Computed values

RPBE gives Al diffusion along the Σ13 symmetric tilt grain boundary of bcc Mo with boundary plane (431) and tilt axis [1̄11] (remark: the same calculation in r2SCAN missed its lab check) a migration barrier of the pair of substitutional Al and a vacancy on Mo sites (along [-111]) of 0.92 eV, a migration barrier of the pair of substitutional Al and a vacancy on Mo sites (along [2-57]) of 1.14 eV, a migration barrier of the Al interstitial or interstitialcy (along [-111]) of 0.81 eV and a migration barrier of the Al interstitial or interstitialcy (along [2-57]) of 1.45 eV.